Simulation summary

Within r2SCAN+rVV10, an orthorhombic Bi₂Al₄O₉(010)/tetragonal tin dioxide (100) stack is found to have a work of separation W_sep of 0.575 J/m², a minimum interfacial distance of 2.19 Å and an interface dipole potential of -1.47 eV.
I4/mmm MoSi2(110) on Cmcm HfTe5(010) was studied in r2SCAN+rVV10, where its work of separation W_sep equals 0.808 J/m², its minimum interfacial distance equals 2.69 Å and its Φ(MoSi₂) − Φ(HfTe₅) equals -0.310 eV.
Within r2SCAN+rVV10, a tetragonal tungsten disilicide (101)/monoclinic barium bismuthate (010) stack (remark: this method failed a lab check: work of separation) is found to have a work of separation W_sep of 2.44 J/m².
Within r2SCAN+rVV10, Fm-3m AgBr(100) on R-3m Ba3Nb2O8(01-12) is found to have a work of separation W_sep of 0.627 J/m², a minimum interfacial distance of 2.18 Å and an interface dipole potential of 1.11 eV.
Within r2SCAN+rVV10, a cubic indium phosphide (110)/orthorhombic neodymium scandate (001) stack is found to have a work of separation W_sep of 1.33 J/m², a minimum interfacial distance of 2.15 Å and an interface dipole potential of 1.36 eV.
Within r2SCAN+rVV10, F-43m GaN(110) on R-3m Sb2Te3(0001) is found to have a work of separation W_sep of 0.373 J/m², a minimum interfacial distance of 3.00 Å and an interface dipole potential of 0.414 eV.
Within r2SCAN+rVV10, P-62m Pd2Si(10-10) on P4mm BaTiO3(110) (remark: this method failed a lab check: work of separation) is found to have a work of separation W_sep of 1.13 J/m².
Within r2SCAN+rVV10, a cubic ruthenium aluminide (100)/indium monoselenide (0001) (P6₃/mmc) stack (remark: this method failed a lab check: work of separation) is found to have a work of separation W_sep of 1.85 J/m².